Computed values

Mg2IrAl3 (space group P63/mmc, No. 194) by r2SCAN -> magnitude of the Al quadrupole coupling constant 9.23 MHz, highest-frequency Al NQR line 2.63 MHz
CrPdAu2 (space group P4/mmm, No. 123) by r2SCAN -> average volume per atom 16.3 Å^3/atom
CaSnO3 (space group I4/mcm, No. 140) by r2SCAN -> E_f -2.43 eV per atom
CrRu5 (space group Cm) by r2SCAN -> rigidity modulus 176 GPa, Young's modulus E 437 GPa, Poisson's coefficient ν 0.24, theoretical density 11.5 g cm⁻³, bulk modulus 281 GPa, universal elastic anisotropy index 0.02
C13H18O2S5 (space group C2/c, No. 15) by r2SCAN+rVV10 -> average volume per atom 10.7 Å^3/atom
Rb2UPuS4 (space group P2/m, No. 10) by r2SCAN+rVV10 -> saturation magnetization 0.41 T, spin polarization P at the Fermi energy 100 %
Sc3CoP2 (space group Pnma, No. 62) by r2SCAN -> elastic stiffness constant C44 80.9 GPa, elastic stiffness constant C55 73.7 GPa, elastic stiffness constant C66 84.5 GPa
In6PuO12 (space group R-3, No. 148) by r2SCAN -> shortest Pu–O bond length 2.05 Å, shortest In–O bond length 2.10 Å
Ca2La2RhPt2 (space group C2/m) by r2SCAN -> average volume per atom 27.9 Å^3/atom
BaAu2Sn4 (space group P42/mnm, No. 136) by r2SCAN -> unscreened Drude ħω_p 4.66 eV, minimum unscreened plasma energy over polarizations 4.17 eV, lowest-energy plasmon 11.94 eV, −ε1/ε2 at 633 nm 0.51, αs (opaque sample) 30 %, luminous transmittance of a 10 nm thick film 17 %
Ag5Au6Sb (space group Immm, No. 71) by r2SCAN -> average volume per atom 18.0 Å^3/atom
LaY2Pd2AgIn3 (space group Amm2) by r2SCAN -> ε″ (interband, 0.5 eV) 39, ε″ (interband, 0.75 eV) 23, ε″ (interband, 1 eV) 29, ε″ (interband, 1.25 eV) 37, ε″ (interband, 1.5 eV) 28, ε″ (interband, 2 eV) 20
FrNiPdF5 (space group Imma, No. 74) by r2SCAN+U -> Néel temperature TN 20 K, magnetic ordering temperature in the mean-field approximation 34 K, paramagnetic Curie temperature θp -19 K, energy span of the magnon dispersion 11 meV, maximum spin wave speed c_max 4.4 km s⁻¹, lowest magnon velocity 1.9 km s⁻¹
TaMn2FeC (space group P4/mmm, No. 123) by r2SCAN -> volume-normalized absorption cross section of a small nanosphere in water (400–700 nm) 7.6 μm²/μm³, volume-normalized absorption cross section of a small nanosphere in water (700–1350 nm) 2.8 μm²/μm³
Ca3Ni2Ge4 (space group C2/m) by r2SCAN -> real part of the dielectric function at 633 nm 0.62, absorptive part ε2 of the complex permittivity for 633 nm light 13
Sc6RhGa5 (space group Cmmm, No. 65) by r2SCAN -> Fermi-level density of states 0.39 per eV per atom